DFT results

optB86b-vdW predicts that an atomically thin sheet of RhSbS3 has an ionization energy of 5.20 eV. PBEsol gives a trigonal CaMg2S3(11-20) slab in P-3m1 (d_slab = 9.4 Å) a surface energy of 0.97 J/m². r²SCAN predicts that an orthorhombic VW(001) slab in Imma (d_slab = 4.3 Å) has a work function of 4.77 eV. PBEsol predicts that a neutral missing Zr atom (v_Zr) in tetragonal Zr2AgAl2 in P4/mbm (40-atom supercell, referenced to the pure elements) has a formation energy of 3.11 eV. PBEsol+DMFT gives a neutral H interstitial in La3MnGaS7 in P63 (24-atom cell) (remark: not the ground state) a largest lasting moment of a d shell in the paramagnet of 4.744 μB and a largest instantaneous moment of a d shell of 4.772 μB. SevenNet-0 (machine-learned potential) predicts that a neutral Pb-on-Ru antisite (Pb_Ru) in trigonal PbRu2O6 in P-31m (27-atom supercell, referenced to the pure elements) has a formation energy of 0.68 eV. HSE06 gives tetragonal RhCu2Al3 in P4/mmm a density of states within about 0.2 eV of the Fermi level of 0.309 states/eV per atom. PBEsol predicts that a tetragonal HfZr2CN2(110) slab in I4/mmm (d_slab = 4.6 Å) has a surface energy of 1.84 J/m².